At the DFT-r2SCAN level, cubic InPdY4 (space group F-43m, No. 216) shows a number of interstitial electrons per formula unit of 0.21.